We ran r²SCAN+rVV10 on C4H8Cl4O2Te (space group Cmcm, No. 63) and found that its hole mass (along c) is 1.0 m_e, its hole mass (along b) is 4.1 m_e and its hole mass (along a) is 4.7 m_e.
We ran r²SCAN+rVV10 on CsCu2SnCl8 (space group P-1, No. 2) and found that its hole mass (along [10−1]) is 1.3 m_e and its hole mass (at 27° from the normal to the ac plane) is 35 m_e.
When C7H6AgF3N2O2 (space group P-1, No. 2) is calculated with r²SCAN+rVV10, the hole mass (at 2° from [10−1]) is 2.7 m_e, the hole mass (at 20° from [1−11]) is 4.3 m_e and the hole mass (at 20° from the normal to the ac plane) is 16 m_e.
When Li5Cr2V3O10 (space group P-1, No. 2) is calculated with r²SCAN+U, the hole mass (at 12° from [1−10]) is 5.8 m_e, the hole mass (at 25° from [11−1]) is 20 m_e and the hole mass (at 14° from c) is 40 m_e.
When K2CaNpTe4 (space group P2/m, No. 10) is calculated with r²SCAN+rVV10, the hole mass (along b) is 0.49 m_e, the hole mass (at 8° from the normal to the bc plane) is 2.0 m_e and the hole mass (at 8° from c) is 5.1 m_e.
We ran r²SCAN+U+rVV10 on C4H20Cl4CoN2O4 (space group P-1) and found that its hole mass (along a) is 1.9 m_e.
We ran DFT-r2SCAN on Hg3SnS2F6 (space group P-3m1, No. 164) and found that its hole mass (in the ab plane) is 4.3 m_e and its hole mass (along c) is 5.2 m_e.
When RbTl2InBr4 (space group P2/m, No. 10) is calculated with r²SCAN+rVV10, the hole mass (at 13° from [10−1]) is 0.39 m_e and the hole mass (across that direction) is 0.40 m_e.
We ran r²SCAN+rVV10 on Li3AmBr6 (space group C2, No. 5) and found that its hole mass (at 7° from the normal to the bc plane) is 2.2 m_e, its hole mass (along b) is 4.4 m_e and its hole mass (at 7° from c) is 14 m_e.
When BaNdGaO4 (space group P2_12_12_1, No. 19) is calculated with DFT-r2SCAN, the hole mass (along b) is 2.5 m_e, the hole mass (along c) is 3.9 m_e and the hole mass (along a) is 7.1 m_e.
We ran r²SCAN+rVV10 on HoAl3Cl12 (space group P3_112, No. 151) and found that its hole mass (in the ab plane) is 29 m_e.
We ran DFT-r2SCAN on Cs2Be3S4 (space group Ibam) and found that its hole mass (along a) is 1.2 m_e, its hole mass (along b) is 1.6 m_e and its hole mass (along c) is 9.1 m_e.